Simulation summary

GGA-PBE run on CoNi2Si6 (P-3m1), (10-10) surface, 6.6 Å film finished: average nearest-neighbor distance = 2.301 Å, separation of the film's two opposite outermost atomic planes = 5.390 Å, shortest nearest-neighbor distance = 2.247 Å
GGA-PBEsol run on (11-20)-oriented PdPtTe2 surface (P-3m1), slab thickness = 4.2 Å finished: average nearest-neighbor distance = 2.625 Å, separation of the film's two opposite outermost atomic planes = 2.626 Å, shortest nearest-neighbor distance = 2.609 Å
GGA-PBE run on (11-20)-oriented TaSi2C2Sn surface (P3m1), slab thickness = 4.7 Å finished: average nearest-neighbor distance = 2.003 Å, separation of the film's two opposite outermost atomic planes = 3.696 Å, shortest nearest-neighbor distance = 1.792 Å
GGA-PBE run on Pb4SnS5 (I4/mmm), (100) surface, 8.5 Å film finished: average nearest-neighbor distance = 2.737 Å, separation of the film's two opposite outermost atomic planes = 6.608 Å, shortest nearest-neighbor distance = 2.672 Å
GGA-PBEsol run on (110)-oriented Mn2CdSi surface (P4/mmm), slab thickness = 7.7 Å finished: average nearest-neighbor distance = 2.490 Å, separation of the film's two opposite outermost atomic planes = 6.222 Å, shortest nearest-neighbor distance = 2.373 Å
r²SCAN run on (11-20)-oriented TaNbC2 surface (R-3m), slab thickness = 6.3 Å finished: average nearest-neighbor distance = 2.111 Å, separation of the film's two opposite outermost atomic planes = 4.704 Å, shortest nearest-neighbor distance = 2.059 Å
GGA-PBE run on (110)-oriented TiNbGe4 surface (F222), slab thickness = 8.7 Å finished: average nearest-neighbor distance = 2.609 Å, separation of the film's two opposite outermost atomic planes = 7.886 Å, shortest nearest-neighbor distance = 2.554 Å
rev-vdW-DF2 run on r-BN, ultrathin sheet, 4 layers thick finished: average nearest-neighbor distance = 1.451 Å, thickness d from the bottommost to the topmost atom = 9.797 Å, average interlayer spacing = 3.265 Å
GGA-PBEsol run on (11-20)-oriented CdZn4S4Se surface (R3m), slab thickness = 7.8 Å finished: average nearest-neighbor distance = 2.306 Å, separation of the film's two opposite outermost atomic planes = 6.640 Å, shortest nearest-neighbor distance = 2.248 Å
PBE+D3(BJ) run on Sb2O2BrI (P4mm), ultrathin sheet, 2 layers thick finished: average nearest-neighbor distance = 2.583 Å, thickness d from the bottommost to the topmost atom = 14.50 Å, average interlayer spacing = 8.669 Å
GGA-PBE run on MgZnSe2 (P63mc), (10-10) surface, 10.8 Å film finished: average nearest-neighbor distance = 2.459 Å, separation of the film's two opposite outermost atomic planes = 10.28 Å, shortest nearest-neighbor distance = 2.315 Å
GGA-PBEsol run on MgCuAl2 (Cmcm), (001) surface, 3.5 Å film finished: average nearest-neighbor distance = 2.515 Å, separation of the film's two opposite outermost atomic planes = 2.607 Å, shortest nearest-neighbor distance = 2.476 Å
GGA-PBEsol run on (001)-oriented B1 RbF surface, slab thickness = 14.0 Å finished: average nearest-neighbor distance = 2.774 Å, separation of the film's two opposite outermost atomic planes = 11.21 Å, shortest nearest-neighbor distance = 2.754 Å
r²SCAN run on (100)-oriented SrCu2Sb2 surface (P4/nmm), slab thickness = 6.8 Å finished: average nearest-neighbor distance = 2.754 Å, separation of the film's two opposite outermost atomic planes = 4.942 Å, shortest nearest-neighbor distance = 2.555 Å
LDA run on (100)-oriented α-CuV2O6 surface (P-1), slab thickness = 10.0 Å finished: average nearest-neighbor distance = 1.718 Å, separation of the film's two opposite outermost atomic planes = 8.802 Å, shortest nearest-neighbor distance = 1.652 Å
GGA-PBE run on (100)-oriented tetragonal BaNi2As2 surface, slab thickness = 4.2 Å finished: average nearest-neighbor distance = 2.466 Å, separation of the film's two opposite outermost atomic planes = 3.065 Å, shortest nearest-neighbor distance = 2.295 Å
GGA-PBEsol run on (010)-oriented TiPtSi surface (Pnma), slab thickness = 7.6 Å finished: average nearest-neighbor distance = 2.443 Å, separation of the film's two opposite outermost atomic planes = 6.011 Å, shortest nearest-neighbor distance = 2.338 Å
GGA-PBEsol run on (100)-oriented InScO3 surface (C2/m), slab thickness = 5.7 Å finished: average nearest-neighbor distance = 2.046 Å, separation of the film's two opposite outermost atomic planes = 4.175 Å, shortest nearest-neighbor distance = 1.973 Å
GGA-PBE run on Nb3CN2 (P-6m2), (11-20) surface, 7.5 Å film finished: average nearest-neighbor distance = 2.139 Å, separation of the film's two opposite outermost atomic planes = 5.803 Å, shortest nearest-neighbor distance = 2.030 Å
GGA-PBE run on MoPt, (100)-oriented film, film thickness ca. 9 Å, {0001} surface in the underlying hexagonal setting, Fe substitution at the outermost Mo positions finished: average nearest-neighbor distance = 2.663 Å, thickness d from the bottommost to the topmost atom = 6.628 Å, shortest interatomic distance between a substituted site and the remainder of the film = 2.655 Å
GGA-PBEsol run on Co3Ge2 (P-6m2), (11-20) surface, 3.9 Å film finished: average nearest-neighbor distance = 2.385 Å, separation of the film's two opposite outermost atomic planes = 2.363 Å, shortest nearest-neighbor distance = 2.371 Å
GGA-PBE run on (11-20)-oriented Si2CGe surface (R3m), slab thickness = 3.4 Å finished: average nearest-neighbor distance = 1.938 Å, separation of the film's two opposite outermost atomic planes = 2.944 Å, shortest nearest-neighbor distance = 1.778 Å
GGA-PBE run on (110)-oriented Ti2CuAl surface (Pmmm), slab thickness = 7.0 Å finished: average nearest-neighbor distance = 2.676 Å, separation of the film's two opposite outermost atomic planes = 4.991 Å, shortest nearest-neighbor distance = 2.659 Å
GGA-PBE run on (10-10)-oriented L1₁-ordered PtCu surface, slab thickness = 6.3 Å finished: average nearest-neighbor distance = 2.594 Å, separation of the film's two opposite outermost atomic planes = 5.302 Å, shortest nearest-neighbor distance = 2.547 Å